Formula & Space group & Theory & ΔEf [eV per atom] \\
\hline
BaCu2As2 (barium copper arsenide) & P4/nmm & PET-OMat-S (machine-learned potential) & -0.5 \\